Calculations on Nb6Pt7 (R-3m) with r2SCAN yield a volume of 16.7 Å³/atom. Calculations on Ba4Bi2S (I4/mmm) (under 4.5 GPa) with HSE06 yield a volume of 39.6 Å³/atom.